Computed values

Crystal & Space group & System & Method & Remark & Result \\
\hline
B5N4As & I-4m2, tetragonal & - & DFT-r2SCAN & - & D_calc 4.260 g/cm3; mean nearest-neighbour distance 1.647 Å; unit-cell parameter a 2.727 Å; lattice constant c 19.40 Å; average distance from the As site to its 4 nearest neighbors 1.933 Å \\
Li2KCsCl4 & Cmmm, orthorhombic & - & HLE16 & doubtful & harmonic average of the effective mass of holes over crystal directions 2.349 m_0 \\
AuCrO2 & R-3m & - & DFT-r2SCAN & not the ground state & ΔH_f -1.6 eV per atom \\
RhIrCoW & I-4m2, tetragonal & - & PET-OMat-S (machine-learned potential) & without LO-TO splitting & highest optical phonon frequency at Γ 216 cm^-1 \\
scheelite-type calcium molybdate & - & under uniaxial strain of +1% in the [001] direction & r2SCAN+rVV10 & - & strain energy per atom 0.342 meV per atom; uniaxial stress (tension positive) 1.131 GPa \\
AgCuHfSe3 & Cmcm & on the lattice of InCuHfSe3 & DFT-r2SCAN & - & calculated bandgap 0.4 eV \\
CuPdCa2P2 & P-6m2, hexagonal & - & vdW-DF-cx & - & calculated bandgap 0.0 eV \\
HfSn2Se6 & C2/m & - & r2SCAN+rVV10 & - & average distance from the Hf site to its 6 nearest neighbors 2.688 Å \\
CsRbCa2Bi2 & P4mm & - & BLYP & - & ΔH_f -0.8 eV per atom \\
BiAgS & Pnma, orthorhombic & in the unit cell of AgSbS & DFT-PBEsol & - & calculated bandgap 0.0 eV \\
Al2ZnSc3 & P4/mmm, tetragonal & ε_biax = -1.5% in the (110) plane & SCAN+rVV10 & - & V/N 18 Å³/atom \\
FeFrF6 & R-3m, rhombohedral & - & DFT-PBEsol & - & elastic stiffness c44 2.53 GPa; isotropic Poisson ratio (VRH) 0.328; polycrystalline longitudinal elastic wave velocity v_l 2.095 km/s; speed of sound (shear waves, polycrystal) 1.060 km/s; Debye temperature Θ_D from the average sound velocity 134.8 K \\